Nb2AlC MAX phase in P63/mmc, spin-orbit: if heavy by phonons alone in r2SCAN, at 300 K => phonon-limited resistivity at 300 K 16.16 μΩ cm, mean free path of electrons at 300 K in r2SCAN, with any correction for spin-orbit coupling 8.8 nm; vs expt.: resistivity = 29 μΩ cm (300 K)